r2SCAN+rVV10 gives an α-In2Se3-type monolayer of Al2Se2Te (Se-Al-Te-Al-Se from the bottom) (uniform polarization reversal at fixed lattice, starting with the fourfold metal below and sixfold above, s is the path length over all atoms) (remark: not checked against measurements; the gap closes away from the polar form, so it's sensitive to the k-mesh) an E − E_start at s = 0.3 Å of 7.2 meV per 5-atom cell, an E − E_start at s = 0.61 Å of 24.1 meV per 5-atom cell, an E − E_start at s = 0.93 Å of 44.3 meV per 5-atom cell, an E − E_start at s = 1.25 Å of 61.6 meV per 5-atom cell, an E − E_start at s = 1.51 Å of 66.5 meV per 5-atom cell and an E − E_start at s = 1.91 Å of 52.0 meV per 5-atom cell.